1. freestanding Hf0.5Zr0.5O2 membrane with (011) faces and 12 cation layers, derived from the antipolar orthorhombic Pbca polymorph, indexed on a 10.0 × 5.2 × 5.1 Å cell, Hf and Zr in alternate planes, bare: r2SCAN+rVV10 (remark: not checked against measurements) spacing between cation layers 1 and 2 (counted from the face with the higher vacuum level) 1.624 Å, spacing between cation layers 2 and 3 (counted from the face with the higher vacuum level) 1.889 Å, spacing between cation layers 3 and 4 (counted from the face with the higher vacuum level) 1.821 Å, spacing between cation layers 4 and 5 (counted from the face with the higher vacuum level) 1.821 Å, spacing between cation layers 5 and 6 (counted from the face with the higher vacuum level) 1.814 Å, spacing between cation layers 6 and 7 (counted from the face with the higher vacuum level) 1.823 Å